Q: What does transition-state theory on r2SCAN+rVV10 give for the reaction O-H* + Ru(dmbd)(CO)3 → O-Ru(CO)3(dmbd·H)* (Ru(dmbd)(CO)3 = tricarbonyl(2,3-dimethylbutadiene)ruthenium) at a full inhibitor layer of acetic acid (bound by AcOH + OH* → C2H3O2* + H2O; 3.4 per nm²) on amorphous SiO$_2$ film surface with an areal OH density of 4.1/nm² (1.45 nm² supercell, gas pressure 10 Pa) (remark: not checked against measurements; one patch of a glass that a learned potential made; the slab has a lower form; with estimated vibrations)?
A: The log10 of the net turnover frequency in s⁻¹ at 150 °C, neglecting competing reactions is -24.5, the log10 of the net turnover frequency in s⁻¹ at 250 °C, neglecting competing reactions is -19.9 and the log10 of the net turnover frequency in s⁻¹ at 350 °C, neglecting competing reactions is -16.8.